DFT results

Cd₂CaAs₂ in P3̄m1, (112̄0) surface, film thickness 8.7 Å | WC | ionization potential 4.18 eV
In₅P₂AsSb₂ in Cm, (010) surface, film thickness 8.7 Å | DFT (r2SCAN) | ionization potential 5.09 eV
In₂AsP in P3m1, (112̄0) surface, film thickness 4.2 Å | DFT (r2SCAN) | ionization potential 5.67 eV
AlGa₂P₂As in P3m1, (112̄0) surface, film thickness 5.9 Å | HSE06@PBE | ionization potential 5.85 eV
silica, (110) film, thickness ≈ 12 Å, S substituted for the outermost O | HSE06@PBE | ionization potential 7.96 eV
SnSi₂Ge₃ in Imm2, (010) surface, 18.2 Å film with H-terminated surfaces | PBE0@PBE | ionization potential 4.78 eV
ilmenite CdSnO3 in R-3, (11-20) surface, 8.2 Å film | PBE0@PBE | ionization potential 8.49 eV
chalcopyrite AgInS2 in I-42d, (110) surface, 8.4 Å film | HSE06@PBE | ionization potential 6.66 eV